CsI2Cl (space group P63/mmc, No. 194) was studied in the Bethe-Salpeter equation (on r2SCAN's bands), where its binding energy of the lowest singlet exciton by the Bethe-Salpeter equation equals 0.771 eV, its height of the lowest singlet exciton above the lowest triplet equals 426.3 meV, its best-polarised oscillator strength of the first bright exciton equals 48.6 per nm³, its total oscillator strength of the first bright exciton equals 16.21 per nm³, its separation of the lowest singlet from the first that isn't dark equals 174 meV and its height of the first bright exciton above the lowest singlet equals 189 meV.
PrNi4B (space group P6/mmm, No. 191) was studied in DFT-r2SCAN (remark: 4f moments left out), where its magnetic moment equals 0.00 μB per atom. Experiment gives PrNi4B (P6/mmm) a saturation moment per atom of 0.3 μB.